LAK on r²SCAN geometries run on a-InGaZnO4 model prepared by cooling at 270 K/ps, O atom (bonded to 1 Ga and 2 Zn; 3.53 Å from the defect) at an O vacancy holding one H (charge -1; as H on metal; the missing O was bonded to 1 In, 1 Ga and 2 Zn; nearest metals Ga at 1.9 Å, In at 2.2 Å, Zn at 2.2 Å, Zn at 2.7 Å and Zn at 3.6 Å) (remark: such values missed their lab check; a learned potential made the glass; it may ionize in a larger cell; metals trap two of the electrons, and in HSE06 such forms are almost never as stable as charge +1) finished: C_Q(¹⁷O) = 4.61 MHz